Computed values

## an O vacancy with added 2 F near the interface of amorphous SiO2 on amorphous InGaZnO4, 3.1 Å into the amorphous InGaZnO4 from interface 2
HSE06 results
remark: one site in one model; a lower structure may be missing; not checked against measurements
E_bind(2 F) referenced to free atoms, positive for binding, at E_F = E_V of a-InGaZnO4: 4.33 eV
total binding energy with respect to 2 isolated F atoms (positive = stable), Fermi level at the middle of the a-InGaZnO4 band gap: 6.96 eV

## near-interfacial V_O defect containing 2 added F atoms, a-HfO2 on a-InGa3Zn2O8, 1.0 Å into the a-HfO2 from interface 1
r²SCAN results
remark: one site in one model; includes a wider rearrangement of the stack; a lower structure may be missing; not checked against measurements
binding energy against dissociation into 2 free F atoms (positive = bound), with charge +2 conserved: 6.58 eV
E_bind(2 F) referenced to free atoms, positive for binding, at E_F = E_V of a-InGa3Zn2O8: 6.58 eV
total binding energy with respect to 2 isolated F atoms (positive = stable), Fermi level at the middle of the a-InGa3Zn2O8 band gap: 8.04 eV
energy required to remove 2 F as free atoms, with E_F at the CBM of amorphous InGa3Zn2O8: 9.75 eV

## an O vacancy with added 2 F near the interface of amorphous HfO2 on amorphous In2O3, 2.0 Å into the amorphous HfO2 from interface 1
r²SCAN results
remark: one site in one model; a lower structure may be missing; not checked against measurements
E_bind(2 F) referenced to free atoms, positive for binding, at E_F = E_V of a-In2O3: 6.75 eV
total binding energy with respect to 2 isolated F atoms (positive = stable), Fermi level at the middle of the a-In2O3 band gap: 7.62 eV
energy required to remove 2 F as free atoms, with E_F at the CBM of amorphous In2O3: 8.74 eV

## near-interfacial V_O defect containing 2 added F atoms, a-Al2O3 on a-InGaZn4O7, 2.2 Å into the a-InGaZn4O7 from interface 1
r²SCAN results
remark: one site in one model; not checked against measurements
binding energy against dissociation into 2 free F atoms (positive = bound), with charge 0 conserved: 9.49 eV
energy required to remove 2 F as free atoms, with E_F at the CBM of amorphous InGaZn4O7: 9.49 eV

## an O vacancy with added 2 F near the interface of amorphous Al2O3 on amorphous In3GaZn2O8, 0.4 Å into the amorphous Al2O3 from interface 1
r²SCAN results
remark: one site in one model; not checked against measurements
binding energy against dissociation into 2 free F atoms (positive = bound), with charge 0 conserved: 11.96 eV

## near-interfacial V_O defect containing 2 added F atoms, a-HfO2 on a-In3GaZn2O8, 0.5 Å into the a-In3GaZn2O8 from interface 2
HSE06 results
remark: one site in one model; the defect moves or rebonds away from this site; a lower structure may be missing; not checked against measurements
E_bind(2 F) referenced to free atoms, positive for binding, at E_F = E_V of a-In3GaZn2O8: 3.79 eV
total binding energy with respect to 2 isolated F atoms (positive = stable), Fermi level at the middle of the a-In3GaZn2O8 band gap: 6.05 eV
energy required to remove 2 F as free atoms, with E_F at the CBM of amorphous In3GaZn2O8: 8.31 eV

## near-interfacial V_O defect containing 2 added F atoms, a-Al2O3 on a-InGaZnO4, 5.1 Å into the a-Al2O3 from interface 2
r²SCAN results
remark: one site in one model; not checked against measurements
binding energy against dissociation into 2 free F atoms (positive = bound), with charge 0 conserved: 11.39 eV

## O vacancy decorated with 2 F atoms close to the a-Al2O3/bixbyite-In2O3(001) interface, 1.9 Å into the a-Al2O3 from interface 1
HSE06 results
remark: one site in one model; includes a wider rearrangement of the stack; a lower structure may be missing; not checked against measurements
binding energy (positive if bound) relative to 2 free F atoms (Fermi level at the VBM of bixbyite In2O3): 3.02 eV
binding energy (positive if bound) relative to 2 free F atoms (Fermi level at mid-gap of bixbyite In2O3): 5.63 eV
binding energy (positive if bound) relative to 2 free F atoms (Fermi level at the CBM of bixbyite In2O3): 8.23 eV

## near-interfacial V_O defect containing 2 added F atoms, a-HfO2 on a-SiO2, 1.2 Å into the a-HfO2 from interface 1
HISS results
remark: one site in one model; includes a wider rearrangement of the stack; not checked against measurements
binding energy against dissociation into 2 free F atoms (positive = bound), with charge 0 conserved: 12.25 eV
energy required to remove 2 F as free atoms, with E_F at the CBM of amorphous HfO2: 12.25 eV

## regular C-C bond with added 2 F near the interface of SiO2 on the polar faces of 4H-SiC (model 4), 1.1 Å inside 4H-SiC from interface 1, SiO2/4H-SiC on the (0001) Si face
HISS results
remark: one site in one model; the passivant doesn't stay bonded at the defect; the defect moves or rebonds away from this site; not checked against measurements
binding energy against dissociation into 2 free F atoms (positive = bound), with charge -1 conserved: 7.01 eV

## near-interfacial V_O defect containing 2 added F atoms, a-HfO2 on a-InGaZn4O7, 0.9 Å into the a-InGaZn4O7 from interface 2
HSE06 results
remark: one site in one model; not checked against measurements
binding energy against dissociation into 2 free F atoms (positive = bound), with charge 0 conserved: 9.22 eV
energy required to remove 2 F as free atoms, with E_F at the CBM of amorphous InGaZn4O7: 9.22 eV

## near-interfacial V_O defect containing 2 added F atoms, a-Al2O3 on a-SiO2, 0.6 Å into the a-Al2O3 from interface 1
HSE06 results
remark: one site in one model; a lower structure may be missing; not checked against measurements
E_bind(2 F) referenced to free atoms, positive for binding, at E_F = E_V of a-Al2O3: 5.00 eV

## S vacancy with added 2 F near the interface of amorphous SiO2 on monolayer MoS2, 1.5 Å from interface 1 in monolayer MoS2
HISS results
remark: one site in one model; a nearby site is lower; a lower state of another sort isn't counted; not checked against measurements
binding energy against dissociation into 2 free F atoms (positive = bound), with charge 0 conserved: 6.59 eV

## O vacancy with added 2 F near the interface of Al2O3 on Al0.25Ga0.75N(0001), Al0.25Ga0.75N(000-1)/a-Al2O3, N face, interface 2, distance 1.1 Å into a-Al2O3
HSE06 results
remark: one site in one model; the defect moves or rebonds away from this site; not checked against measurements
binding energy against dissociation into 2 free F atoms (positive = bound), with charge 0 conserved: 10.32 eV
binding energy (positive if bound) relative to 2 free F atoms (Fermi level at mid-gap of Al0.25Ga0.75N): 10.32 eV
binding energy (positive if bound) relative to 2 free F atoms (Fermi level at the CBM of Al0.25Ga0.75N): 10.32 eV